Ru(0001)-(2×2) with 0.25 ML of O in hcp sites, Cl atom (bonded to Zr, and to 2 Ru of the surface) of intact adsorbed ZrCl4, coverage 0.99 per nm² | RPBE ΔSCF on r2SCAN+rVV10 geometries (remark: its lab check passed, but had no case like this) | Cl 2p3/2 XPS peak position on a Fermi-referenced binding-energy scale calibrated with one measured line: 198.84 eV
dried a-SiO2 with strained, exposed Si atoms and 1.4 free OH groups per nm², Cl atom (bonded to Zr; one of 4 alike) of intact adsorbed ZrCl4, coverage 0.69 per nm² | PBEsol ΔSCF on r2SCAN+rVV10 geometries (remark: its lab check passed, but had no case like this; one small patch, and a learned potential made the glass; the surface is metastable, as it has a lower form; at best metastable, as a reacted form is lower) | Cl 2p3/2 BE (vs. E_vac of the adsorbate-free surface, one-point calibration to experiment): 204.68 eV